DFT results

| crystal | system | functional | remark | result |
|---|---|---|---|---|
| bare (0001)-oriented ruthenium surface | C atom (bonded to 3 H and N; one of 8 alike) of intact adsorbed Ti(NMe2)4, adsorbed at a surface density of 0.99 × 10¹⁴ per cm² | r2SCAN ΔSCF on r2SCAN+rVV10 geometries | its lab check passed, but had no case like this | Fermi-referenced C 1s XPS binding energy calibrated to a single measured peak 285.44 eV |
| (101) face of alpha-cristobalite SiO₂ carrying 4.9 hydroxyls per square nanometre as single silanols | C atom (in C6H20HfLaN3O2; bonded to 3 H and N; one of 5 alike) of the adsorbed product of the step La-O-H* + Hf(NMe2)4 → La-O-Hf(NMe2)3* + HNMe2 (earlier: LaCp3 binds at O-H and loses Cp as CpH, then H2O replaces the grafted group's Cp with OH, releasing CpH (twice)), adsorbed at a surface density of 0.61 × 10¹⁴ per cm² | r2SCAN ΔSCF on r2SCAN+rVV10 geometries | its lab check passed, but had no case like this; the product may have lower forms | C 1s BE (vs. E_vac of the adsorbate-free surface, one-point calibration to experiment) 291.11 eV |